1. C2F6Hg2O6S2 (P-1), P = 3 GPa: SevenNet-0+D3(BJ) (machine-learned potential) softest optical mode frequency at q = 0 (negative if unstable) 28.65 cm⁻¹
2. C13H10N4S5 (C2), at 0.5 GPa: rVV10 softest optical mode frequency at q = 0 (negative if unstable) -29.27 cm⁻¹
3. Co4Al3Ni (Immm): SevenNet-l3i5 (machine-learned potential) softest optical mode frequency at q = 0 (negative if unstable) -32.65 cm⁻¹
4. Mg5CoS6 (C2/m): PET-OMat-S (machine-learned potential) softest optical mode frequency at q = 0 (negative if unstable) 120.1 cm⁻¹